We ran rev-vdW-DF2 with HSE06 band edges on tin substituting for sulfur (Sn_S) in cubic Zn4SeS3 (space group P-43m, no. 215) (chemically ordered alloy, elemental reservoirs (Δμ_i = 0 for all species)) (remark: not checked against measurements) and found that its defect formation energy at mid-gap is 4.28 eV and its stable charge state q at midgap E_F is 0.00 e.

When germanium substituting for tellurium (Ge_Te) in cubic Mg3CdTe4 (space group P-43m, no. 215) (chemically ordered alloy, elemental reservoirs (Δμ_i = 0 for all species)) is calculated with r²SCAN+rVV10 with HSE06 band edges (remark: not checked against measurements), the defect formation energy at mid-gap is 3.79 eV and the stable charge state q at midgap E_F is 0.00 e.

We ran rev-vdW-DF2 with HSE06 band edges on tin substituting for aluminum (Sn_Al) in luzonite Ga3AlAs4 (space group P-43m, no. 215) (chemically ordered alloy, elemental reservoirs (Δμ_i = 0 for all species)) (remark: not checked against measurements) and found that its defect formation energy at mid-gap is 1.34 eV and its stable charge state q at midgap E_F is 1 e.

When Au on As's site in As2Se3 (space group C2/m) (on the 4i site with 3 Se neighbours at a mean 2.47 Å, with the pure elements as reservoirs) is calculated with DFT-HSE06 (remark: a lower state may be missing; not checked against measurements), the defect formation energy at mid-gap is 0.69 eV, the stable charge state q at midgap E_F is -2 e, the ΔE_f(q = +2) with the Fermi energy at the VBM is 0.50 eV, the ΔE_f(q = +1) with the Fermi energy at the VBM is 0.66 eV, the ΔE_f(q = 0) with the Fermi energy at the VBM is 0.97 eV and the ΔE_f(q = -2) with the Fermi energy at the VBM is 1.71 eV.

We ran r²SCAN with HSE06 band edges on Mn on Al's site in Ga3AlP4 (space group P-43m) (an ordered alloy, with the pure elements as reservoirs) (remark: not checked against measurements) and found that its defect formation energy at mid-gap is 0.98 eV and its stable charge state q at midgap E_F is -1 e.

When nickel at an interstitial site (Ni_i) in cubic InAl3P4 (space group P-43m, no. 215) (chemically ordered alloy, elemental reservoirs (Δμ_i = 0 for all species)) is calculated with r²SCAN with HSE06 band edges (remark: a lower state may be missing; not checked against measurements), the defect formation energy at mid-gap is 1.01 eV and the stable charge state q at midgap E_F is 0.00 e.

We ran DFT-HSE06 on rhenium substituting for carbon (Re_C) in orthorhombic silicon carbodiimide nitride (space group Aea2, no. 41) (chemical potentials referenced to the elemental phases) (remark: a hybrid suits this metal reservoir poorly; not checked against measurements) and found that its defect formation energy at mid-gap is 3.88 eV, its stable charge state q at midgap E_F is -1 e, its ΔE_f(q = +3) with the Fermi energy at the VBM is 0.83 eV, its ΔE_f(q = +2) with the Fermi energy at the VBM is 1.10 eV, its ΔE_f(q = +1) with the Fermi energy at the VBM is 1.93 eV and its ΔE_f(q = 0) with the Fermi energy at the VBM is 4.24 eV.

When sodium substituting for gallium (Na_Ga) in tetragonal GaAlSb2 (space group P-4m2, no. 115) (chemically ordered alloy, elemental reservoirs (Δμ_i = 0 for all species)) is calculated with DFT-HSE06 (remark: not checked against measurements), the defect formation energy at mid-gap is 1.75 eV, the stable charge state q at midgap E_F is -2 e, the ΔE_f(q = 0) with the Fermi energy at the VBM is 2.20 eV, the ΔE_f(q = -1) with the Fermi energy at the VBM is 2.33 eV and the ΔE_f(q = -2) with the Fermi energy at the VBM is 2.84 eV.

When cobalt substituting for antimony (Co_Sb) in rhombohedral antimony telluride (chemical potentials referenced to the elemental phases) is calculated with r²SCAN+rVV10 with HSE06 band edges (remark: an unsure finite-size correction; not checked against measurements), the defect formation energy at mid-gap is 0.53 eV and the stable charge state q at midgap E_F is -2 e.

When vanadium substituting for titanium in tetragonal lead titanate (space group P4mm, no. 99) (chemical potentials referenced to the elemental phases) is calculated with DFT-HSE06 (remark: a hybrid suits this metal reservoir poorly; not checked against measurements), the defect formation energy at mid-gap is 1.70 eV, the stable charge state q at midgap E_F is 0.00 e, the ΔE_f(q = +1) with the Fermi energy at the VBM is 0.66 eV, the ΔE_f(q = 0) with the Fermi energy at the VBM is 1.70 eV and the ΔE_f(q = -1) with the Fermi energy at the VBM is 4.08 eV.

We ran DFT-HSE06 on platinum at an interstitial site (Pt_i) in cubic Al4Sb3As (space group P-43m, no. 215) (chemically ordered alloy, elemental reservoirs (Δμ_i = 0 for all species)) (remark: a lower state may be missing; a hybrid suits this metal reservoir poorly; not checked against measurements) and found that its defect formation energy at mid-gap is 0.39 eV, its stable charge state q at midgap E_F is 0.00 e, its ΔE_f(q = +1) with the Fermi energy at the VBM is 0.30 eV and its ΔE_f(q = 0) with the Fermi energy at the VBM is 0.39 eV.

When copper substituting for bismuth (Cu_Bi) in monoclinic BiSbTe3 (space group P2/m, no. 10) (chemically ordered alloy, elemental reservoirs (Δμ_i = 0 for all species)) is calculated with DFT-HSE06 (remark: an unsure finite-size correction; not checked against measurements), the defect formation energy at mid-gap is 0.28 eV, the stable charge state q at midgap E_F is -2 e and the ΔE_f(q = -2) with the Fermi energy at the VBM is 0.92 eV.